DFT results

Q: What does DFT-r2SCAN give for FeTa₄Si₃ (I4/mcm, no. 140)?
A: The resistivity times mean free path along worst axis is 42.8 ×10⁻¹⁶ Ω m² and the spin polarisation of current is 7 %.